Computed values

Task: estimate the revPBE+D3(BJ) result for In2SeS (space group P-6m2).
Answer: calculated smallest direct gap 0.524 eV

Q: What does GGA-PBE give for ScS (space group Fm-3m) (on the lattice of LaS)?
A: The mean density of states in a window of roughly ±0.2 eV centred on E_F is 1.009 states/eV per atom, the average Fermi velocity is 4.213 10⁵ m/s, the VRH shear modulus G is 7.47 GPa, the Young's modulus E in the Hill approximation is 17.39 GPa, the C11 is 10.61 GPa and the C12 is 7.61 GPa.